Calculated properties

the aqueous cleavage of the Si-N bond of Si(NH2)2(OH)-NHSiH3 (a cluster model of silicon nitride) by HF2⁻, no further explicit waters, etchant at 1 mol/L, associative path by B3LYP-D4/C-PCM (remark: this method missed its lab check; probably overstates the barrier, as another protonated group would leave first; with so few waters the barrier may be far off; ωB97M-V's Si-N barriers are far below those from measured etch rates) => Gibbs energy rise at 25 °C (between the two points that set ωB97M-V's barrier) 76.9 kJ/mol
clean Ge(001)-2×1, reaction SbH3(g) → SbH2* + H* (dissociative adsorption; SbH2 goes to the Ge atom and H to the Sn atom) at the two atoms of one dimer (bare Ge and bare Sn), 2.56 nm² cell by r2SCAN+rVV10 (remark: this method missed its lab check on barriers; a barrierless path may exist; a lower path may exist) => activation barrier (from the adsorbed state) 0.76 eV, transition-state energy (relative to the separated reactants) -0.12 eV, reverse barrier 1.49 eV
a-GaZnO (Ga:Zn = 5:1), Ga atom (bonded to 4 O; 2.46 Å from the defect) at interstitial H (charge +1; as a hydroxyl; nearest metals Ga at 2.4 Å, Ga at 2.5 Å, Ga at 2.5 Å, Zn at 3.0 Å and Ga at 3.1 Å) by DFT (r2SCAN) (remark: not checked against measurements; a learned potential made the glass; without the cell's charged background, about 0.2 eV higher per unit of positive charge; with the core hole its sign may differ) => initial-state Ga 1s binding-energy shift (relative to its element's mean in the defect-free film) 0.16 eV, initial-state Ga 1s binding-energy shift (relative to the same atom without the defect) 0.53 eV
fluorinated m-ZrO2(001) (7.5 bridging F nm⁻²), recoil ejection of ZrF2 from the surface, outward kick normal to the surface on all of ZrF2 including shared ligands, 4 Zr-O and 2 F-Zr bonds to the surface, Zr 1.14 Å below the highest atom, A = 1.07 nm², T = 0 K by PBEsol on r2SCAN geometries (remark: not checked against measurements) => frozen-atom removal energy (to take neutral ZrF2 far away with every atom frozen) 16.98 eV
(101) surface of α-cristobalite SiO2 with 4.9 Q³ silanols per nm², reaction B-O-H* + GaMe3 → B-O-GaMe2* + CH4 (next cycle's ligand exchange; following O-H* + BCl3 → O-BCl2* + HCl and then O-BCl2* + H2O → O-BCl(OH)* + HCl and then O-BCl(OH)* + H2O → O-B(OH)2* + HCl; the grafted B is bonded to one O of the surface), in-plane supercell area of 1.63 nm² by transition-state theory on HSE06-D3(BJ)//r2SCAN+rVV10 with a CCSD(T) cluster correction (remark: r2SCAN+rVV10 missed its lab check on barriers) => log10 of the rate of crossing the barrier in s⁻¹ (from the gas at 1 Torr, per free site, 100 °C) -3.9, log10 of the rate of crossing the barrier in s⁻¹ (from the gas at 1 Torr, per free site, 200 °C) -3.1, log10 of the rate of crossing the barrier in s⁻¹ (from the gas at 1 Torr, per free site, 300 °C) -2.6, log10 of the rate of crossing the barrier in s⁻¹ (from the gas at 1 Torr, per free site, 400 °C) -2.1, log10 of the rate constant of crossing the barrier in s⁻¹ (from the adsorbed state, 100 °C) -2.0, log10 of the rate constant of crossing the barrier in s⁻¹ (from the adsorbed state, 200 °C) 1.1
NH2 on Ru(10-15) with 1.2 dmpd nm⁻² preadsorbed, 1.69 nm² cell, dmpd: 2,4-dimethylpentadienyl by rev-vdW-DF2 (remark: this method missed its lab check on clean surfaces) => formation energy (against NH3(g) and H2(g)) -1.09 eV
H/Ge(110) (H-capped everywhere but the reacting site), band of the Si-C stretch of CH3 bonded to Si (mixed with the wag of SiH2 bonded to C and Ge; one mode per cell) at the reacting site after the step SiH3CH3(g) → SiH2CH3* + H* (at two bonded surface atoms (bare Ge and bare Ge)), in-plane cell area of 1.4 nm² by r2SCAN+rVV10 (remark: the product may have lower forms) => share of the named motion in the band 75 %
vapor-phase reaction of (acetylacetonato)(1,5-cyclooctadiene)rhodium with CH3OH yielding RhH(CH3O)(acac)(cod), acac: acetylacetonate, cod: 1,5-cyclooctadiene by PBE0-D3(BJ)//ωB97X-D3(BJ) (remark: the same calculation in ωB97M-V missed its lab check on transition metals' reaction enthalpies; a species has a lower, rearranged form) => reaction enthalpy at 298 K 102.0 kJ/mol
tetragonal SrTiO3, copper substituting for titanium, spin-polarized, total moment 1 μB at charge state +2 and 0 μB at charge state +1 by hybrid DFT (HSE06) (remark: a lower electronic state was found; depends on the cell's size; may include a distortion of the host itself; from an extrapolated curve; such barriers missed their lab check, and real ones can be far lower) => classical capture barrier from the configuration-coordinate curves (electron capture at charge +2) 0.27 eV, Marcus capture barrier (electron capture at charge +2) 0.47 eV, Marcus capture barrier (hole capture at charge +1) 0.15 eV
HfO2 (Pca21), Mg on Hf's site next to Sc on Hf's site, charge 0, spin 1/2, about C1 symmetry, nucleus: Hf with 7 O at 2.07 to 2.23 Å, 2.12 Å from the atom with the most spin by r2SCAN on HSE06 geometries (remark: a lower, rearranged state exists; the electron may be partly the host's own) => net spin on the atom (in its Voronoi cell) -0.013 electrons
TiN(100) surface with one N atom 4.3 Å below it replaced by S by BEEF-vdW on rescaled rev-vdW-DF2 geometries (remark: the same calculation in rev-vdW-DF2 missed its lab check on pure metals) => substitution energy (S taken from gaseous H2S minus H2, N returned to gaseous NH3 minus 3/2 H2) 2.42 eV
amorphous In-Ga oxide (In:Ga = 1:1), In atom (bonded to 5 O; to 6 O without the defect; 2.45 Å from the defect) at an O vacancy (charge +2; the missing O was bonded to 2 In and 2 Ga; nearest metals Ga at 2.0 Å, Ga at 2.1 Å, In at 2.4 Å, In at 2.5 Å and Ga at 3.2 Å) by DFT (r2SCAN) (remark: not checked against measurements; a learned potential made the glass; without the cell's charged background, about 0.2 eV higher per unit of positive charge; with the core hole its sign may differ) => initial-state In 1s binding-energy shift (relative to its element's mean in the defect-free film) -0.08 eV, initial-state In 1s binding-energy shift (relative to the same atom without the defect) -0.03 eV
transition state of the gas-phase oxidative addition Rh(acac) + HF → RhH(acac)F, singlet path; acac: acetylacetonate by ωB97X-D3(BJ) => F-H distance (breaking bond) 1.32 Å, F-H Mayer bond order (breaking bond) 0.34, Rh-F distance (forming bond) 2.05 Å, Rh-F Mayer bond order (forming bond) 0.42, Rh-H distance (forming bond) 1.56 Å, Rh-H Mayer bond order (forming bond) 0.65
amorphous In2O3, O atom (bonded to 3 In; 3.06 Å from the defect) at an O vacancy (charge +2; the missing O was bonded to 4 In; nearest metals In at 2.5 Å, In at 2.5 Å, In at 2.5 Å, In at 2.7 Å and In at 3.5 Å) by DFT (r2SCAN) (remark: such values missed their lab check; a learned potential made the glass) => quadrupole coupling C_Q of ¹⁷O 5.70 MHz, field-gradient asymmetry η 0.46
a-InZnO (In:Zn = 5:1), In atom (bonded to 6 O; 3.75 Å from the defect) at interstitial H (charge +1; as a hydroxyl; nearest metals Zn at 2.5 Å, Zn at 2.5 Å, In at 2.7 Å, In at 2.7 Å and In at 2.8 Å) by LAK on r2SCAN geometries (remark: such values missed their lab check, which had only other elements; a learned potential made the glass) => quadrupole coupling C_Q of ¹¹⁵In 162 MHz
wurtzite GaN, complex of phosphorus substituting for nitrogen and lithium substituting for gallium, charge -1, spin 1/2, about C3v symmetry, nucleus: N with 4 Ga at 1.95 to 1.96 Å, 3.4 Å from the atom with the most spin, mean of 3 alike by hybrid DFT (HSE06) => net p spin on the atom (in its PAW sphere) 0.023 electrons
H3PO4-mediated Al–O bond scission in the Al2O3 model cluster Al(OH)2(H2O)-OAl(OH)2(H2O) in water, 3 added explicit waters, c(etchant) = 1 mol/L, via initial addition of the new group to the metal by PBE0-D3(BJ)/SMD//B3LYP-D4 (remark: this method missed its lab check; the metal has fewer neighbors than in many solids, so may react far more easily than its film; the metal may hold too few waters; ωB97M-V's barriers on metals are below measured ones; forms with a further bridge, which can be much lower, were left out) => log10 of the Eyring rate per bond in s⁻¹ (25 °C, 1 mol/L of etchant) 5.1
Nb4N3 (I4/mmm, #139), tantalum diffusion via vacancies, on the Nb sublattice, in a pair with one Nb vacancy by DFT (r2SCAN) (remark: not checked against measurements) => solute-vacancy binding energy (positive if they attract) 0.07 eV
Nb_Ti in C49-TiSi2(021) (Si termination, site depth 1.3 Å), a shortest, c intermediate, b longest axis by rev-vdW-DF2 (remark: this method missed its lab check on pure metals; the real surface would probably be partly covered by its own adatoms) => substitution energy (Nb taken from solid Nb, Ti returned to solid Ti) 0.24 eV, segregation energy (from the like site 4.5 Å deep, negative if this site is favored) -0.07 eV
monoclinic As2Se3 (P21/c, #14), rhenium substituting for arsenic, 4e site, CN = 3 (Se), average bond length 2.43 Å, under Δμ_Re = 0 eV and Δμ_As = 0 eV vs. the elements by r2SCAN+rVV10 with HSE06 band edges (remark: a lower state may be missing; an unsure finite-size correction; not checked against measurements) => formation energy with Fermi level at valence band top (charge +4) 1.70 eV
reaction step Ta(NH)I3(ad) → Ta(HI)NI2(ad) over ε-TaN(10-11) with nitrogen termination by harmonic transition-state theory on RPBE//rev-vdW-DF2 (remark: a pose with a barely broken bond is lower; the path's real top is probably higher; only an estimate, as no saddle converged) => log10 of the forward rate constant in s⁻¹ (200 °C) 4.6, log10 of the forward rate constant in s⁻¹ (300 °C) 6.2, log10 of the forward rate constant in s⁻¹ (400 °C) 7.3
MoP (P-6m2), Ir migration by the vacancy mechanism, on Mo's site, paired with a vacancy of Mo by RPBE on r2SCAN geometries (remark: not checked against measurements; a structure wasn't relaxed in its final electronic state) => solute-vacancy binding energy (positive if they attract) 0.30 eV
4H-SiC(0001) surface with each topmost Si atom terminated by one OH group, band of the symmetric N-C stretch of CH3 bonded to N (3 modes per cell) at the reacting site after the step O-H* + Hf(NMe2)4 → O-Hf(NMe2)3* + HNMe2, in-plane cell area of 1.0 nm² by r2SCAN+rVV10 (remark: not checked against measurements; an idealized termination; the product may have lower forms) => infrared intensity (per cell, field normal to the surface) 120 km/mol
Si–N bond-breaking reaction of Si(NH2)3-N(SiH3)2 (a cluster representing silicon nitride) with HF and H3PO4 in water, associative mechanism, 3 additional explicit waters, preformed etchant complex at 1 mol/L by LC-ωPBE-D3(BJ)/SMD//B3LYP-D4 (remark: this method missed its lab check; the change with temperature is unreliable; probably overstates the barrier, as another protonated group would leave first; rough, as its top isn't a saddle; ωB97M-V's Si-N barriers are far below those from measured etch rates) => log10 of the Eyring rate per bond in s⁻¹ (80 °C, 1 mol/L of preassociated etchant) -4.1, log10 of the Eyring rate per bond in s⁻¹ (160 °C, 1 mol/L of preassociated etchant) -1.1